DFT results

We ran GGA-PBEsol on Co hopping between interstitial positions in sinoite (Si2N2O) (path: the lowest for long-range travel along one line, charge 0) (remark: a rival form or path lies close; not checked against measurements) and found that its migration volume (positive if pressure raises the barrier) is -0.4 Å³.

When Cr hopping between interstitial positions in zinc-blende GaAs (path: the lowest for long-range travel, charge +1) is calculated with GGA-PBEsol (remark: the same calculation in r2SCAN missed its lab check), the migration volume (positive if pressure raises the barrier) is 5.9 Å³, the slope of the migration barrier with tensile biaxial strain in the (001) plane is -28 meV/%, the slope of the migration barrier with tensile strain under uniaxial stress along [110] (minimum over orientations) is -21 meV/% and the slope of the migration barrier with tensile strain under uniaxial stress along [110] (maximum over orientations) is -7 meV/%.